First-principles data

When a rearranged form of bare β-Ga2O3(010), after adsorbing 7.3 HF per nm² (1.37 nm² cell) is calculated with r2SCAN+rVV10 (remark: a rebuilt layer, which a real surface needn't reach; from a provisional projection), the avg. ICOHP (O–Ga back bonds, intact), before modification, surface O binding 1 added H is -5.47 eV and the mean ICOHP of the intact O–Ga back bonds after modification, for surface O bonded to 1 added H is -4.91 eV.
When initially bare GaAs(110), after adsorbing 13.3 Cl per nm² (1.35 nm² cell) is calculated with r2SCAN+rVV10 (remark: a rebuilt layer, which a real surface needn't reach; from a provisional projection), the avg. ICOHP (As–Ga back bonds, intact), before modification, surface As binding 1 added Cl is -4.64 eV and the mean ICOHP of the intact As–Ga back bonds after modification, for surface As bonded to 1 added Cl is -4.54 eV.
When HF-covered GaN(10-10) (4.1 HF/nm², initially bare) (0.99 nm² slab cell) is calculated with r2SCAN+rVV10 (remark: from a provisional projection), the avg. ICOHP (N–Ga back bonds, intact), before modification, surface N binding 1 added H is -7.05 eV and the mean ICOHP of the intact N–Ga back bonds after modification, for surface N bonded to 1 added H is -5.64 eV.